{"compound": "α-quartz SiO2", "space_group": "#154", "system": "fluorine dopant on an oxygen site adjacent to a phosphorus dopant on a silicon site, charge -2, atom: F with 1 Si at 1.71 Å, part of the defect", "method": "PBEsol ΔSCF on r2SCAN geometries", "remark": "such values missed their lab check, which had only other elements", "ΔE_B(F 1s) relative to F_O (q = +1) [eV]": -7.51}
{"compound": "Li2AgSn", "space_group": "F-43m", "method": "hybrid DFT (HSE06)", "remark": "not checked against measurements", "resistivity–mean free path product, constant-λ approximation [×10⁻¹⁶ Ω m²]": 12.2}
{"compound": "Si(100)-(2×1), with one H on each dimer atom", "system": "reaction Si-H* + HfCp(OMe)3 → Si-OMe* + HfH(C5H5)(OMe)2 (HfCp(OMe)3 = (cyclopentadienyl)trimethoxohafnium), 1.18 nm² cell, gas at 10 Pa", "method": "transition-state theory on optB88-vdW//r2SCAN+rVV10", "remark": "r2SCAN+rVV10 missed its lab check on sticking probabilities; the saddle covers only part of the step", "activation energy of the reaction from the adsorbed state, from the local Arrhenius slope at 250 °C [eV]": 0.67, "log10(k/s⁻¹) from the adsorbed state at 250 °C": 5.0, "log k_b (base 10, backward reaction, s⁻¹) at 250 °C": 10.1, "log10 of the reactive sticking probability at 250 °C": -8.4}
{"compound": "wurtzite ZnO with Mg on 50% of the cation sites", "system": "(0001) film at -2% biaxial strain, one quasi-random Zn24Mg24O48 cell", "method": "DFT-PBEsol", "remark": "not checked against measurements", "piezoelectric coupling coefficient k_t^2 [%]": 8.1}
{"compound": "dipolar dissociation (DD) channel e⁻ + Al(SiH3)3 → [SiH3]⁻ + [Al(SiH3)2]⁺ + e⁻ (gas phase)", "method": "PBE0-D3(BJ)//ωB97X-D3(BJ)", "remark": "not checked against measurements", "thermochemical threshold at 0 K [eV]": 7.90}
{"compound": "clean ruthenium (0001) surface", "system": "reaction Hf(NMe2)4 → Hf(NMe2)3* + NMe2* (Hf(NMe2)4 = tetrakis(dimethylamido)hafnium) at a full inhibitor layer of ethanethiol (bound by EtSH → C2H5S* + ½ H2; 6.3 per nm²), less one molecule per cell,, A = 1.57 nm², P = 10 Pa", "method": "transition-state theory on r2SCAN+rVV10", "remark": "not checked against measurements; a structure isn't fully relaxed; from a constrained structure, not a true saddle; the final products' energy is unknown; the inhibitors move aside, over an unknown barrier; with estimated vibrations", "lg(r_net / s⁻¹) per site, competing pathways excluded, T = 150 °C": -38.5, "lg(r_net / s⁻¹) per site, competing pathways excluded, T = 250 °C": -32.4, "lg(r_net / s⁻¹) per site, competing pathways excluded, T = 350 °C": -28.3}
{"compound": "clean Si0.5Ge0.5(001)-2×1", "system": "band of the bend of SiH bonded to two Ge and Si (2 modes per cell) at the reacting site after the step SiH4(g) → SiH3* + H* (at the two atoms of one dimer (bare Si and bare Si)), A_cell = 2.5 nm²", "method": "DFT-PBEsol", "remark": "the product may have lower forms", "ω_harm (intensity-weighted mean) [cm^-1]": 574}
{"compound": "gas-phase reaction TaCl4(OMe) → TaHCl4 + HCHO", "method": "CCSD(T)//PBE0-D3(BJ)", "remark": "not checked against measurements; the saddle lies below the separated products", "one-step enthalpy of the transition state relative to the reactants at 298 K [kJ/mol]": 221.3}